First-principles data

| formula | symmetry | theory | remark | result |
|---|---|---|---|---|
| ZrPtZn5 | P4/mmm | DFT-r2SCAN | - | mean Zr Bader volume 14.7 Å3; mean Pt Bader volume 22.6 Å3; mean Zn Bader volume 15.8 Å3 |
| Hf2Ti3Si4 | P21/c, no. 14 | DFT-r2SCAN | - | Fermi-level DOS including spin-orbit effects 0.53 per eV per atom; cohesion energy calculated with SO coupling 5.86 eV atom⁻¹ |
| MgHf2Rh3 | P4/mmm, no. 123 | DFT-r2SCAN | - | calculated density 11.5 g cm⁻³ |
| Zr4Rh3Ge | Pm, no. 6 | DFT-r2SCAN | - | ΔEf -0.82 eV atom⁻¹ |
| CsRb2AsBr6 | P21/c, no. 14 | r²SCAN+rVV10 | - | energy above the ground-state hull 68 meV/atom; E_coh 2.82 eV atom⁻¹; calculated density 3.80 g cm⁻³ |
| Rb2NaUTe4 | P2/m, no. 10 | r²SCAN+rVV10 | - | average Rb Bader charge 0.78 e; average Na Bader charge 0.85 e; average U Bader charge 1.79 e; average Te Bader charge -1.05 e |
| TmNpO4 | R-3m | r²SCAN shifted to the HSE06 gap | 4f levels left out | direct absorption onset at α = 1 μm⁻¹ 2.87 eV; computed absorption threshold measured from the band-gap energy 0.31 eV; direct absorption onset at α = 10 μm⁻¹ 2.93 eV; 589 nm absorption coefficient due to k-conserving transitions 0.00 per μm; limiting efficiency of a 0.5-micrometre-thick solar cell based on the direct absorption spectrum 5.4 % |
| C10H6O4 | Fdd2, no. 43 | r²SCAN+rVV10 | - | mean C Bader volume 9.6 Å3; mean H Bader volume 5.9 Å3; mean O Bader volume 15.7 Å3 |